First-principles data

Crystal & Symmetry & Functional & Remark & K/G & vl [km s⁻¹] & Shear-wave speed cs [km s⁻¹] & Average speed of sound [km s⁻¹] & θD [K] & Minimum lattice thermal conductivity κ_min [W m⁻¹ K⁻¹] \\
\hline
intermetallic FePd3Pt4 & I4/mmm & DFT-r2SCAN & metallic, and in good metals electrons carry most of the heat & 2.70 & 4.56 & 2.27 & 2.55 & 308 & 0.84 \\
CoInTiS3 & P21/m & DFT-r2SCAN & - & 1.44 & 3.77 & 2.26 & 2.50 & 272 & 0.62 \\
intermetallic Pt3Cu2 & R-3m & DFT-r2SCAN & metallic, and in good metals electrons carry most of the heat & 2.95 & 4.43 & 2.14 & 2.40 & 297 & 0.84 \\
AgAs3Cu4O12 & C2/c & DFT-r2SCAN & - & 2.47 & 5.11 & 2.62 & 2.94 & 380 & 1.1 \\
Sc4IrAg3 & R-3m & DFT-r2SCAN & metallic, and in good metals electrons carry most of the heat & 2.91 & 4.48 & 2.17 & 2.44 & 273 & 0.69 \\
intermetallic Sc8PtCu2 & C2/m & DFT-r2SCAN & metallic, and in good metals electrons carry most of the heat & 2.12 & 5.06 & 2.72 & 3.04 & 331 & 0.78 \\
calcium indium sulfide CaIn5S8 & F-43m & r2SCAN+rVV10 & metallic, and in good metals electrons carry most of the heat & 6.53 & 4.22 & 1.50 & 1.71 & 176 & 0.48 \\
titanium palladium arsenide Ti3Pd4As4 & Pm & DFT-r2SCAN & metallic, and in good metals electrons carry most of the heat & 2.65 & 5.13 & 2.57 & 2.89 & 336 & 0.88 \\
intermetallic TiNi4Pd & F-43m & DFT-r2SCAN & metallic, and in good metals electrons carry most of the heat & 2.05 & 6.18 & 3.36 & 3.75 & 488 & 1.4 \\
MnCoSn4 & I4/m & DFT-r2SCAN & metallic, and in good metals electrons carry most of the heat & 1.83 & 3.99 & 2.24 & 2.50 & 273 & 0.64 \\
TiRh4Zn2Sn & P4/mmm & DFT-r2SCAN & metallic, and in good metals electrons carry most of the heat & 3.19 & 5.28 & 2.48 & 2.80 & 342 & 0.97 \\
As8Se9 & R-3m & r2SCAN+rVV10 & - & 1.58 & 3.65 & 2.14 & 2.37 & 248 & 0.54 \\
yttrium nitride Y3N2 & R-3m & r2SCAN+rVV10 & metallic, and in good metals electrons carry most of the heat & 2.07 & 5.61 & 3.04 & 3.39 & 383 & 0.93 \\
strontium rhodium nitride Sr3RhN3 & P63/m & DFT-r2SCAN & - & 1.86 & 4.94 & 2.76 & 3.08 & 341 & 0.81 \\
intermetallic Y6Co2Al & Immm & DFT-r2SCAN & metallic, and in good metals electrons carry most of the heat & 1.68 & 4.39 & 2.53 & 2.81 & 285 & 0.61 \\
La3Mn2O14Sb3 & R-3m & r2SCAN+U & - & 1.97 & 6.58 & 3.62 & 4.03 & 506 & 1.4 \\